DFT results

Formula & Space group & System & Theory & Remark & Result \\
\hline
ordered CdS₀.₈₇₅Se₀.₁₂₅ & Cmmm, No. 65 & P at the S position (site 2 of 3), 7.14% P doping & DFT-HSE06 & doubtful & net μ_spin per cell 0.003 μ_B; maximum site-projected spin moment 0.001 μ_B \\
LiPt₆Cd & P4/mmm, No. 123 & Ni at the Cd position, on 1 of 4 sublattice sites & DFT-r2SCAN & doubtful & net μ_spin per cell 1.166 μ_B; maximum site-projected spin moment 0.970 μ_B \\
CdCr2Se4 & I41/amd & Au substituting for Cd, 1 in 4 & DFT-PBEsol & - & net μ_spin per cell 22.98 μ_B; maximum site-projected spin moment 2.919 μ_B \\
ordered CsCl₀.₅Br₀.₅ & P4/mmm, No. 123 & Se at the Cl position, on 1 of 8 sublattice sites & r²SCAN+rVV10 & - & net μ_spin per cell 1 μ_B; maximum site-projected spin moment 0.492 μ_B \\
ordered Sn₀.₁₂₅Si₀.₈₇₅ & I4̄2m, No. 121 & Co at the Si position (site 1 of 3), on 1 of 28 sublattice sites & DFT-PBEsol & doubtful: the moment doesn't fit the electron count, so bands are partly filled on this k-mesh & net μ_spin per cell 0.776 μ_B; maximum site-projected spin moment 0.415 μ_B \\
Li₂Be₂GeS & P4mm, No. 99 & neutral Ge monovacancy, 24 atoms per supercell & DFT-PBE & doubtful: the moment doesn't fit the electron count, so bands are partly filled on this k-mesh & net μ_spin per cell 0.889 μ_B; maximum site-projected spin moment 0.029 μ_B \\
ordered Ga₀.₇₅Al₀.₂₅N & P4̄3m, No. 215 & neutral Al monovacancy, 32 atoms per supercell & DFT-PBEsol & - & net μ_spin per cell 3 μ_B; maximum site-projected spin moment 0.420 μ_B \\
NaY₂CuS₄ & Cmcm, No. 63 & As at the S position (next to 2 Cu), 6.25% As doping & DFT-PBEsol & doubtful & net μ_spin per cell 0.273 μ_B; maximum site-projected spin moment 0.043 μ_B \\
YPtSb & F4̄3m, No. 216 & neutral interstitial Y, 48 atoms per supercell & DFT (LDA) & doubtful & net μ_spin per cell 0.005 μ_B; maximum site-projected spin moment 0.001 μ_B \\
HfSiC2 & P3m1 & As substituting for C (next to 1 Si), 1 in 16 & RPBE & - & net μ_spin per cell 1 μ_B; maximum site-projected spin moment 0.094 μ_B \\
TiNbCo₄ & F4̄3m, No. 216 & neutral Co on the Ti site, 24 atoms per supercell & DFT-r2SCAN & doubtful & net μ_spin per cell 22.56 μ_B \\
Hf3GeO8 & P-43m & Y substituting for Hf, 1 in 6 & DFT-PBE & doubtful & net μ_spin per cell 1 μ_B \\